Compound & Case & Functional & Remark & Result \\
\hline
zero-bias junction of w-GaN(0001) with V-terminated VN(111) on both sides & slab spanning 8 cation planes, NaCl-structure VN constrained to the film's in-plane lattice, one domain & RPBE on r2SCAN+rVV10 geometries & the same calculation in HSE06 missed its lab check; an interface reacted; carriers spilled into the film in r2SCAN+rVV10, so barriers and fields reflect a pinned band edge, not the interface; in GaN, electron barriers came out too high and hole barriers too low & E$_C$ − E$_F$ at the interface that the polarisation points away from -0.78 eV; φ$_{Bn}$ at the interface where P points from the film into the electrode 1.26 eV; hole barrier Φ$_h$ at the interface with negative bound polarization charge 2.75 eV; φ$_{Bp}$ at the interface where P points from the film into the electrode 0.71 eV \\
first transition state in the aqueous cleavage of the Si-Si bond of Si(NH2)3-SiH3 (a cluster model of silicon-rich nitride) by F⁻ & 3 further explicit waters, etchant at 1 mol/L, associative path; at this point: Si-F forms & B3LYP-D4/C-PCM & - & Si-Si bond distance (bond to the leaving group) 2.337 Å; modulus of the imaginary frequency ω$_i$ 101 cm⁻¹; Si-F distance (forming bond) 2.357 Å; entering group–reaction centre–leaving group angle 72 ° \\